Simulation summary

Q: What does DFT-r2SCAN give for a single Ca ↔ W site swap in scheelite-type CaWO4 (charge: 0) (remark: ends as another defect, in which an exchanged atom lies far from the site that it was given)?
A: The energy cost of swapping two nearby atoms is 5.26 eV.